Calculated properties

Formula & Case & Method & Remark & TS energy relative to separated reactants [eV] & Reaction barrier from the adsorbed state [eV] & ΔE_TS, inhibited minus uninhibited surface, each at its best site [eV] \\
\hline
a-SiO2 with an OH site density of 4.1 sites/nm² & reaction O-H* + RuO4 → O-RuO3(OH)* at a full inhibitor layer of butanoic acid (bound by nPrCOOH + OH* → C4H7O2* + H2O; 3.4 per nm²), less one molecule per cell,, 1.45 nm² cell & HSE06-D3(BJ)//r2SCAN+rVV10 & not checked against measurements; one patch of a glass that a learned potential made; the slab has a lower form & 0.83 & 1.34 & 0.02 \\